Q: What does r2SCAN+rVV10 give for wurtzite AlN doped with 8.33% Y on the cation sites ((0001) film, in-plane biaxial strain +1%, a single quasi-random Al44Y4N48 configuration) (remark: not checked against measurements)?
A: The clamped static relative permittivity perpendicular to the c axis is 8.62 and the static relative permittivity εr along c at constant strain is 10.51.

Task: estimate the rev-vdW-DF2//r2SCAN+rVV10 result for AlCl3 adsorbed on bare Ge(111), with adatoms and rest atoms (2×2) (coverage 0.60 per nm², intact) (remark: the same calculation in r2SCAN+rVV10 missed its lab check).
Answer: adsorption energy relative to ½ Al2Cl6 -0.81 eV